First-principles data

r²SCAN+rVV10//rev-vdW-DF2 run on dissociation of adsorbed CH2C(CH2)N into CH2C(CH)N* and H* on Al-terminated θ-CuAl2(001) (remark: the same calculation in rev-vdW-DF2 missed its lab check; the surface itself rearranges) finished: activation barrier relative to the adsorbed reactant = 2.06 eV
rev-vdW-DF2 run on reaction Ni(Cp)* → Ni(cyclo[CCHCHCHCH])* + H* on Al/Ni-terminated NiAl(110) (remark: this method missed its lab check) finished: activation barrier relative to the adsorbed reactant = 1.90 eV
optB88-vdW//rev-vdW-DF2 run on the reaction Ir(CH2CHCH2)* → Ir(CH2CCH2)* + H* on Si-terminated IrSi(011) (axes b < a < c) (remark: the same calculation in rev-vdW-DF2 missed its lab check; the barrier may be too low, as DFT didn't follow the whole path) finished: activation barrier relative to the adsorbed reactant = 1.39 eV
optB88-vdW//rev-vdW-DF2 run on fragmentation of a C6 chain adsorbed on Al-terminated Al3Ti(110) into 2 surface-bound CCC species, chain-C6: a chain of bare carbon atoms (remark: the same calculation in rev-vdW-DF2 missed its lab check; the surface itself rearranges) finished: activation barrier relative to the adsorbed reactant = 0.20 eV
optB88-vdW//rev-vdW-DF2 run on reaction Co(CO)* → Co* + CO* on Si-terminated CoSi2(111) precovered with 2.7 Co per nm², periodic surface cell of 1.12 square nanometres (remark: the same calculation in rev-vdW-DF2 missed its lab check on clean surfaces' barriers; only an estimate, as no saddle converged) finished: activation barrier relative to the adsorbed reactant = 1.09 eV, ΔETS relative to the clean surface (gas-phase reference for both) = -0.29 eV
rev-vdW-DF2 run on decomposition of surface-bound CH3CHCH2 to surface-bound CH2CHCH2 and H on Rh(111) with 9.9 coadsorbed CO per nm², periodic surface cell of 1.01 square nanometres (remark: this method missed its lab check on clean surfaces' barriers) finished: activation barrier relative to the adsorbed reactant = 0.30 eV, reverse Ea relative to isolated adsorbed products = 0.49 eV, ΔETS relative to the clean surface (gas-phase reference for both) = 0.79 eV
RPBE//rev-vdW-DF2 run on dissociation of adsorbed Hf(NH2) into adsorbed Hf(NH) and H on the Hf/N-terminated HfN(100) surface (remark: the program warned about an electronic state; the barrier may be too low, as DFT didn't follow the whole path) finished: activation barrier relative to the adsorbed reactant = 0.82 eV
optB88-vdW//rev-vdW-DF2 run on dissociation of adsorbed Si2 into 2 adsorbed Si atoms on Mo(110) (remark: the same calculation in rev-vdW-DF2 missed its lab check; the saddle is mainly another motion than the bond's breaking) finished: activation barrier relative to the adsorbed reactant = 0.68 eV